Simulation summary

According to r2SCAN, ZnSc4N3 (space group P63/mmc) has a largest atomic moment of 0.04 μB, a magnetisation of 0.03 T and a size of the spin polarisation at Fermi level of 42 %.